r2SCAN+SOC predicts that a neutral Si-on-Au antisite (next to 3 Au) in Ba2Au3Si [Pmm2] (24-atom cell, from the pure elements) (remark: doubtful: it includes the strain energy of another functional's geometry) has a formation enthalpy of 0.36 eV.